hexagonal La5Mg2N6 [P6_3/mmc] / r²SCAN / total magnetic moment per atom 0.0 Bohr magnetons per atom
monoclinic BiKMg2Se [P2_1/c] / r²SCAN+rVV10 / formation energy per atom -0.9 eV atom⁻¹